CaMg2Bi2(0001) surface in P-3m1, #164, 22.8 Å film
functional: GGA-PBEsol
surface energy: 0.6 J/m²

ordered Mg0.75Zn0.25O(010) surface in C2/m, #12, 7.6 Å film
functional: rigid-ion Morse (force field)
surface energy: 2.0 J/m²

FeTi2S4 in C2/m, (001) surface, 15.2 Å film
functional: SevenNet-0 (machine-learned potential)
surface energy: 1.3 J/m²

tetragonal molybdenum dioxide(001) surface, 8.0 Å film
functional: GGA-PBE
surface energy: 1.2 J/m²

rutile (titanium dioxide), (100) facet, 4.6 Å film
functional: GGA-PBE
remark: doubtful: it includes the strain energy of another functional's geometry
surface energy: 0.6 J/m²
measured: TiO2 (rutile, P42/mnm): mean surface energy = 2.2 J/m² (anhydrous surface)

NiCu in P-6m2, (11-20) surface, 3.7 Å film
functional: SevenNet-0 (machine-learned potential)
surface energy: 1.9 J/m²

strontium hydride(111) surface in Fm-3m, #225, 10.2 Å film
functional: LDA
remark: doubtful: it includes the strain energy of another functional's geometry
surface energy: 0.4 J/m²

Mg2ZnO3(100) surface in C2/m, #12, 12.8 Å film
functional: PET-OMAD-S (machine-learned potential)
surface energy: 0.8 J/m²

AlCu in R-3m, (10-10) surface, 7.1 Å film
functional: GGA-PBEsol
surface energy: 1.1 J/m²

ordered In0.25Ga0.75As(010) surface in Cm, #8, 6.2 Å film
functional: GGA-PBEsol
remark: doubtful: it includes the strain energy of another functional's geometry
surface energy: 0.6 J/m²

TiVCo2Si2(010) surface in P21/m, #11, 5.5 Å film
functional: GGA-PBEsol
remark: doubtful: it includes the strain energy of another functional's geometry
surface energy: 3.0 J/m²

half-Heusler titanium cobalt antimonide(110) surface, 10.4 Å film
functional: GGA-PBE
surface energy: 1.7 J/m²